Simulation summary

PBEsol gives neutral V_Ni (4-fold site) in La2Ni3IrGe4 (P4mm, no. 99) (30-atom host supercell) a near-Fermi-level density of states (DOS, window half-width ≈ 0.4 eV) of 0.639 states/eV per atom.
LDA gives the (10-11) surface of Au2Ag3 (R-3m) (9.9 Å film) an E_vac − E_F of 4.99 eV.
r²SCAN gives Y4Se3S (Pm-3m, no. 221) a unit cell dimension a of 5.705 Å.
r²SCAN predicts that ZrPtAl (P-62m, no. 189) has a heat of formation of -1.16 eV per atom.
HSE06 gives the (110) surface plane of FeCoPt4Ni4 (P4mm, no. 99) (film thickness 5.6 Å) a net magnetization of 1.14 μ_B/atom.
PBEsol predicts that a (11-20) thin film of TiTaZnC (≈9-Å-thick layer with the outermost Ti substituted by Al, indices in the ordered crystal's lattice basis) has a near-Fermi-level density of states (DOS, window half-width ≈ 0.2 eV) of 0.503 states/eV per atom.
SOGGA predicts that a (10-11) thin film of Ni2AuIn4 (thickness: approx. 7 Å, indexing: ordered cell) has an E_vac − E_F of 4.03 eV.
r²SCAN gives a neutral Sn vacancy (9-fold site) in Pd2Sn (P-62m) (27-atom cell, Sn-rich) a formation energy of 2.55 eV.
PBEsol gives the (11-20) surface plane of CoPt2Ni (R-3m, no. 166) (film thickness 12.0 Å) a theoretical E_gap of 0.00 eV.
rSCAN gives YInSe3 (P3m1) (remark: doubtful: it includes the strain energy of another functional's geometry) a heat of formation of -1.42 eV per atom.
PBEsol gives neutral V_Pt (4-fold site) in YPt2Ge2 (P4/nmm, no. 129) (30-atom supercell, referenced to the pure elements) a formation energy of 1.20 eV.
optB88-vdW predicts that neutral V_Ba in Ba2Au3Sn4Bi (P-4m2, no. 115) (30-atom host supercell) has a near-Fermi-level density of states (DOS, window half-width ≈ 0.4 eV) of 0.411 states/eV per atom.
OFR2 predicts that Cd substituting for Sb (4-fold site) in Ba2Cu4AsSb3 (C222) (1 in 9) has a near-Fermi-level density of states (DOS, window half-width ≈ 0.4 eV) of 0.348 states/eV per atom.
r²SCAN predicts that the (010) surface plane of AuSn3Sb (P21/c, no. 14) (film thickness 6.7 Å) has a near-Fermi-level density of states (DOS, window half-width ≈ 0.2 eV) of 0.329 states/eV per atom.
HSE06 predicts that Ti3VMn4 (P4/mmm, no. 123) (remark: doubtful: the average over energy may be far from the value at the Fermi level itself, and can even change the other way) has a near-Fermi-level density of states (DOS, window half-width ≈ 0.4 eV) of 0.806 states/eV per atom.
r²SCAN gives Hf substituting for Zr (site 3 of 3) in ScZr5Ru4 (P4/mmm) (1 in 20) a unit cell dimension a of 3.268 Å, a lattice parameter c of 17.29 Å, an avg. dopant–NN distance (8 neighbors) of 2.818 Å and a ΔV_atom/V_atom of -0.122 %.
HSE06+D3(BJ) predicts that As_S in SiSSe (P-1, no. 2) (substitution level 1/12) has a theoretical ε(lowest unoccupied) − ε(highest occupied) of 1.679 eV, a net spin magnetization integrated over the cell of 1 μB and a maximum local spin moment of 0.394 μB.
LDA gives Fe_Si in HP-clinoenstatite MgSiO3 (with 12.5% iron) a net spin magnetization integrated over the cell of 4 μB and a maximum local spin moment of 2.955 μB.
HSE06+D3 gives InGa3TeSe3 (Cm, no. 8) a mean spacing of neighbouring layers of 8.509 Å.
HSEsol gives the (010) surface plane of Cs2CaClI3 (Immm, no. 71) (film thickness 6.0 Å) an ionisation energy of 6.48 eV.
rMS-RPBEl gives HgSb2 (I41/amd, no. 141) (remark: doubtful: it includes the strain energy of another functional's geometry) a heat of formation of 0.08 eV per atom.
HSE06 predicts that the (100) surface plane of K5H3F2 (C2/m, no. 12) (film thickness 11.1 Å) has an electron affinity of 0.87 eV.
rev-vdW-DF2 predicts that a (010) film of Y6N5F (about 10 Å thick ({110} on the underlying cubic axes), with In for the outermost Y) has a near-Fermi-level density of states (DOS, window half-width ≈ 0.2 eV) of 0.167 states/eV per atom.
PBEsol predicts that the (010) surface plane of HgTl2SnI4 (C2/m, no. 12) (film thickness 7.0 Å) has an ionisation energy of 5.26 eV.